First-principles data

aluminum on the indium site with added hydrogen near the interface of a-HfO2 on a-In2O3 (6.7 Å into the a-In2O3 from interface 1) was studied in r²SCAN (remark: one site in one model; shallow levels aren't counted), where its thermodynamically stable charge state for all Fermi levels in the gap of amorphous In2O3 equals 1 e.